According to r2SCAN-D4/SMD//B3LYP-D4, the aqueous cleavage of the Si-N bond of Si(OSiH3)(NH2)2-NHSiH3 (a cluster model of silicon oxynitride) by HO2⁻ (keeping its O-O bond) (plus 3 explicit H2O, etchant conc. 1 M, proceeding associatively) (remark: this method missed its lab check; ωB97M-V's Si-N barriers are far below those from measured etch rates) has an overall free-energy barrier ΔG‡ (25 °C, largest climb from the reactants or any earlier minimum) of 39.0 kJ mol⁻¹ and a base-10 logarithm of the per-bond Eyring rate in s⁻¹ at 25 °C and an etchant concentration of 1 mol L⁻¹ of 6.0.
At the ωB97M-V/C-PCM//B3LYP-D4 level, aqueous OH⁻ attack on the Si-H bond of Si(SiH₃)(OH)₂-H, a cluster model of silicon, in the presence of N(CH₃)₄⁺ (3 additional explicit water molecules, 1 M preassociated etchant, associative pathway) (remark: this method missed its lab check) shows an overall free-energy barrier ΔG‡ (25 °C, largest climb from the reactants or any earlier minimum) of 43.9 kJ mol⁻¹ and a log10 of the Eyring rate constant per bond (s⁻¹) at 25 °C and 1 M preassociated etchant of 5.1.
According to LC-ωPBE-D3(BJ)/SMD//B3LYP-D4, the aqueous cleavage of the Sn-O bond of Sn(CH3)(OH)2-OSn(OH)2CH3 (a cluster model of a tin-oxo resist) by water (helped by NH3) (3 additional explicit water molecules, 1 M etchant, hydrolysis) (remark: this method missed its lab check; the metal has fewer neighbors than in many solids, so may react far more easily than its film; the metal may hold too few waters; ωB97M-V's barriers on metals are below measured ones; forms with a further bridge, which can be much lower, were left out) has an overall free-energy barrier ΔG‡ (25 °C, largest climb from the reactants or any earlier minimum) of 36.6 kJ mol⁻¹ and a base-10 logarithm of the per-bond Eyring rate in s⁻¹ at 25 °C and an etchant concentration of 1 mol L⁻¹ of 6.4.
According to ωB97M-V/SMD//B3LYP-D4, the oxidation by aqueous H₂O₂ plus HF of the Si-Si back bond of Si(OH)F-Si on an edge of an H-capped Si10 cluster ((100) model) (multi-step oxidation pathway, 3 extra explicit waters, 1 mol L⁻¹ pre-associated etchant) (remark: this method missed its lab check) has an overall free-energy barrier ΔG‡ (25 °C, largest climb from the reactants or any earlier minimum) of 63.3 kJ mol⁻¹ and a log10 of the Eyring rate constant per bond (s⁻¹) at 25 °C and 1 M preassociated etchant of 1.7.
According to r2SCAN-D4/SMD//B3LYP-D4, the aqueous cleavage of the Ge-Ge bond of GeH3-GeH3 (a cluster model of germanium) by HF2⁻ with NH4⁺ (3 further explicit waters, etchant at 1 mol/L, its parts already together, direct path with no adduct) (remark: this method missed its lab check; ωB97M-V's barriers for Ge and SiGe are far above those from measured etch rates) has an overall free-energy barrier ΔG‡ (25 °C, largest climb from the reactants or any earlier minimum) of 143.7 kJ mol⁻¹ and a log10 of the Eyring rate constant per bond (s⁻¹) at 25 °C and 1 M preassociated etchant of -12.4.
At the ωB97M-V/SMD//B3LYP-D4 level, aqueous silicon–hydrogen bond oxidation in the SiH(SiH₃)F–H cluster model of Si with HO₂⁻ as the oxidant (explicit solvation by 3 extra waters, 1 molar etchant, oxidation in more than one elementary step) (remark: this method missed its lab check; probably too high, as this functional overestimates saddles with a long O-O bond) shows an overall free-energy barrier ΔG‡ (25 °C, largest climb from the reactants or any earlier minimum) of 72.3 kJ mol⁻¹, a base-10 logarithm of the per-bond Eyring rate in s⁻¹ at 25 °C and an etchant concentration of 1 mol L⁻¹ of 0.1 and a decimal logarithm of the second-order Eyring rate coefficient per bond in dm³ mol⁻¹ s⁻¹ at 25 °C and infinite dilution of 6.0.
At the PBE0-D3(BJ)/SMD//B3LYP-D4 level, the cleavage of the Si–Si bond in the Si cluster model SiF₃-SiH₂F by aqueous OH⁻ (extra explicit waters: 3, etchant: 1 M, mechanism: associative, path: alternative to the lowest found) (remark: this method missed its lab check; rough, as a constrained structure stands in for a saddle) shows an overall free-energy barrier ΔG‡ (25 °C, largest climb from the reactants or any earlier minimum) of 83.0 kJ mol⁻¹.
According to r2SCAN-D4/SMD//B3LYP-D4, H₃O⁺-assisted hydrolysis of Ti(OH)₃–OTi(OH)₃ (a cluster mimicking TiO₂) at the Ti–O bond in water (no further explicit waters, etchant at 1 mol/L, hydrolysis) (remark: this method missed its lab check; the metal has fewer neighbors than in many solids, so may react far more easily than its film; the metal may hold too few waters; with so few waters the barrier may be far off; ωB97M-V's barriers on metals are below measured ones; forms with a further bridge, which can be much lower, were left out) has an overall free-energy barrier ΔG‡ (25 °C, largest climb from the reactants or any earlier minimum) of 52.7 kJ mol⁻¹ and a base-10 logarithm of the per-bond Eyring rate in s⁻¹ at 25 °C and an etchant concentration of 1 mol L⁻¹ of 3.6.
At the PBE0-D3(BJ)/SMD//B3LYP-D4 level, aqueous-phase scission of the silicon–oxygen bond in Si(OH)₂F-OSi(OH)₃ (a molecular model for SiO₂) by the HF₂⁻ ion (plus 2 explicit H2O, etchant conc. 1 M, proceeding associatively) (remark: this method missed its lab check) shows an overall free-energy barrier ΔG‡ (25 °C, largest climb from the reactants or any earlier minimum) of 48.1 kJ mol⁻¹ and a base-10 logarithm of the per-bond Eyring rate in s⁻¹ at 25 °C and an etchant concentration of 1 mol L⁻¹ of 4.4.
At the r2SCAN-D4/SMD//B3LYP-D4 level, aqueous Ge-O scission with HF as the etching species (Ge(OGeH₃)₂(OH)-OGeH₃ cluster for GeO₂) (plus 3 explicit H2O, etchant conc. 1 M, proceeding associatively) (remark: this method missed its lab check) shows an overall free-energy barrier ΔG‡ (25 °C, largest climb from the reactants or any earlier minimum) of 34.9 kJ mol⁻¹ and a base-10 logarithm of the per-bond Eyring rate in s⁻¹ at 25 °C and an etchant concentration of 1 mol L⁻¹ of 6.7.
At the LC-ωPBE-D3(BJ)/SMD//B3LYP-D4 level, the aqueous TaO(OH)₂-OTaO(OH)₂ + F⁻ reaction (Ta–O cleavage, Ta₂O₅ cluster model) (2 additional explicit H₂O, etchant at 1 mol L⁻¹, path starting with binding of the new group at the metal center) (remark: this method missed its lab check; rough, as its top isn't a saddle; the metal has fewer neighbors than in many solids, so may react far more easily than its film; the metal may hold too few waters; ωB97M-V's barriers on metals are below measured ones; forms with a further bridge, which can be much lower, were left out) shows an overall free-energy barrier ΔG‡ (25 °C, largest climb from the reactants or any earlier minimum) of 40.7 kJ mol⁻¹ and a base-10 logarithm of the per-bond Eyring rate in s⁻¹ at 25 °C and an etchant concentration of 1 mol L⁻¹ of 5.7.
According to ωB97M-V/SMD//B3LYP-D4, aqueous Si–Si bond cleavage in SiH(SiH₃)F-SiH₃ (a cluster model of silicon) by H2O with the assistance of NH₃ (extra explicit waters: 3, etchant: 1 M, mechanism: associative, path: alternative to the lowest found) (remark: this method missed its lab check) has an overall free-energy barrier ΔG‡ (25 °C, largest climb from the reactants or any earlier minimum) of 52.8 kJ mol⁻¹.
According to r2SCAN-D4/SMD//B3LYP-D4, the aqueous oxidation of the Si-Ge bond of Si(OH)2F-GeH3 (a cluster model of SiGe) by peracetic acid (3 further explicit waters, etchant at 1 mol/L, multistep oxidation) (remark: this method missed its lab check; ωB97M-V's barriers for Ge and SiGe are far above those from measured etch rates) has an overall free-energy barrier ΔG‡ (25 °C, largest climb from the reactants or any earlier minimum) of 40.3 kJ mol⁻¹ and a base-10 logarithm of the per-bond Eyring rate in s⁻¹ at 25 °C and an etchant concentration of 1 mol L⁻¹ of 5.7.
According to PBE0-D3(BJ)/SMD//B3LYP-D4, the aqueous cleavage of the Zn-O bond of Zn(OH)(H2O)2-OZn(OH)(H2O)2 (a cluster model of an oxide of In, Ga, Zn or Sn, such as IGZO or ITO) by HO2⁻ (keeping its O-O bond) (3 further explicit waters, etchant at 1 mol/L, a path on which the metal first binds the new group) (remark: this method missed its lab check; the metal has fewer neighbors than in many solids, so may react far more easily than its film; the metal may hold too few waters; ωB97M-V's barriers on metals are below measured ones; forms with a further bridge, which can be much lower, were left out) has an overall free-energy barrier ΔG‡ (25 °C, largest climb from the reactants or any earlier minimum) of 32.5 kJ mol⁻¹ and a base-10 logarithm of the per-bond Eyring rate in s⁻¹ at 25 °C and an etchant concentration of 1 mol L⁻¹ of 7.1.
According to LC-ωPBE-D3(BJ)/SMD//B3LYP-D4, the combined attack of H₃PO₄ and H₃O⁺ on a Si(OSiH₃)₃-OH cluster representing SiO₂ with Si–O bond rupture in aqueous medium (3 additional explicit water molecules, 1 M preassociated etchant, associative pathway) (remark: this method missed its lab check) has an overall free-energy barrier ΔG‡ (25 °C, largest climb from the reactants or any earlier minimum) of 62.4 kJ mol⁻¹ and a log10 of the Eyring rate constant per bond (s⁻¹) at 25 °C and 1 M preassociated etchant of 1.9.
At the r2SCAN-D4/SMD//B3LYP-D4 level, aqueous In-N scission with H₃PO₄ as the etching species (InF₂(H₂O)-NHIn(OH)₂(H₂O) cluster for InN) (3 additional explicit H₂O, etchant at 1 mol L⁻¹, path starting with binding of the new group at the metal center) (remark: this method missed its lab check; the metal has fewer neighbors than in many solids, so may react far more easily than its film; the metal may hold too few waters; ωB97M-V's barriers on metals are below measured ones; forms with a further bridge, which can be much lower, were left out) shows a free energy of activation ΔG_act (25 °C, max. rise from reactants or any prior minimum, even off-path) of 81.7 kJ mol⁻¹ and a base-10 logarithm of the per-bond Eyring rate in s⁻¹ at 25 °C and an etchant concentration of 1 mol L⁻¹ of -1.5.
According to DLPNO-CCSD(T)/CBS//B3LYP-D4 plus ωB97M-V/SMD solvation, the aqueous oxidation of the Si-B bond of SiH2(OH)-BH3⁻ (a cluster model of boron-doped silicon) by H2O2 with NH3 (3 further explicit waters, etchant at 1 mol/L, its parts already together, one-step oxidation) (remark: this method missed its lab check) has an overall free-energy barrier ΔG‡ (25 °C, largest climb from the reactants or any earlier minimum) of 99.0 kJ mol⁻¹ and a log10 of the Eyring rate constant per bond (s⁻¹) at 25 °C and 1 M preassociated etchant of -4.6.
At the ωB97M-V/SMD//B3LYP-D4 level, the aqueous cleavage of the Si-N bond of SiF3-N(SiH3)2 (a cluster model of silicon nitride) by H3PO4 (1 further explicit water, etchant at 1 mol/L, associative path) (remark: this method missed its lab check; ωB97M-V's Si-N barriers are far below those from measured etch rates) shows an overall free-energy barrier ΔG‡ (25 °C, largest climb from the reactants or any earlier minimum) of 42.6 kJ mol⁻¹, a base-10 logarithm of the per-bond Eyring rate in s⁻¹ at 25 °C and an etchant concentration of 1 mol L⁻¹ of 5.3 and a decimal logarithm of the second-order Eyring rate coefficient per bond in dm³ mol⁻¹ s⁻¹ at 25 °C and infinite dilution of 5.3.
At the PBE0-D3(BJ)/SMD//B3LYP-D4 level, the breaking of the germanium–germanium bond in GeH₂(OH)-GeH₃ (a molecular model of germanium) by the OH⁻ anion with the N(CH₃)₄⁺ cation in water (3 additional explicit water molecules, 1 M preassociated etchant, associative pathway) (remark: this method missed its lab check; ωB97M-V's barriers for Ge and SiGe are far above those from measured etch rates) shows an overall free-energy barrier ΔG‡ (25 °C, largest climb from the reactants or any earlier minimum) of 66.9 kJ mol⁻¹ and a log10 of the Eyring rate constant per bond (s⁻¹) at 25 °C and 1 M preassociated etchant of 1.1.
According to LC-ωPBE-D3(BJ)/SMD//B3LYP-D4, the aqueous cleavage of the Si-O bond of Si(OSiH3)F2-OSiH3 (a cluster model of SiO2) by HF2⁻ (1 further explicit water, etchant at 1 mol/L, a second alternative to the lowest path found, associative path) (remark: this method missed its lab check; with so few waters the barrier may be far off) has an overall free-energy barrier ΔG‡ (25 °C, largest climb from the reactants or any earlier minimum) of 52.4 kJ mol⁻¹.
At the ωB97M-V/SMD//B3LYP-D4 level, the Si–C bond-breaking reaction between H2O and the organosilicate low-k model compound Si(OH)₃-CH₃ in the aqueous phase (4 further explicit waters, in pure water, an alternative to the lowest path found, dissociative path) (remark: this method missed its lab check; rough, as a constrained structure stands in for a saddle) shows an overall free-energy barrier ΔG‡ (25 °C, largest climb from the reactants or any earlier minimum) of 207.9 kJ mol⁻¹.
At the LC-ωPBE-D3(BJ)/SMD//B3LYP-D4 level, Si(SiH₃)₃-Br + HF₂⁻ (Si-Br cleavage in water, cluster model of halogen-etched Si) (plus 6 explicit H2O, etchant conc. 1 M, proceeding associatively) (remark: this method missed its lab check) shows an overall free-energy barrier ΔG‡ (25 °C, largest climb from the reactants or any earlier minimum) of 29.0 kJ mol⁻¹ and a base-10 logarithm of the per-bond Eyring rate in s⁻¹ at 25 °C and an etchant concentration of 1 mol L⁻¹ of 7.7.
According to r2SCAN-D4/SMD//B3LYP-D4, the aqueous cleavage of the Zn-O bond of Zn(OH)(H2O)2-OIn(OH)2(H2O) (a cluster model of an oxide of In, Ga, Zn or Sn, such as IGZO or ITO) by water (extra explicit H2O: 3, medium: pure water, reaction: hydrolysis) (remark: this method missed its lab check; the metal has fewer neighbors than in many solids, so may react far more easily than its film; the metal may hold too few waters; ωB97M-V's barriers on metals are below measured ones; forms with a further bridge, which can be much lower, were left out) has an overall free-energy barrier ΔG‡ (25 °C, largest climb from the reactants or any earlier minimum) of 38.2 kJ mol⁻¹ and a log10 of the per-bond transition state theory rate in s⁻¹ at 25 °C in pure H2O of 6.1.
According to PBE0-D3(BJ)/SMD//B3LYP-D4, aqueous-phase scission of the gallium–nitrogen bond in GaCl₂(H₂O)-NHGa(OH)₂(H₂O) (a molecular model for GaN) by the OH⁻ ion (3 additional explicit water molecules, 1 M etchant, hydrolysis) (remark: this method missed its lab check; the metal has fewer neighbors than in many solids, so may react far more easily than its film; the metal may hold too few waters; ωB97M-V's barriers on metals are below measured ones; forms with a further bridge, which can be much lower, were left out) has an overall free-energy barrier ΔG‡ (25 °C, largest climb from the reactants or any earlier minimum) of 63.5 kJ mol⁻¹ and a base-10 logarithm of the per-bond Eyring rate in s⁻¹ at 25 °C and an etchant concentration of 1 mol L⁻¹ of 1.7.